Within ωB97X-D3(BJ), gaseous S(OH)(OiPr)⁻ (doublet, rearranged, anion of: hydroxo(isopropoxo)sulfur) is found to have a shortest S–O distance of 1.571 Å.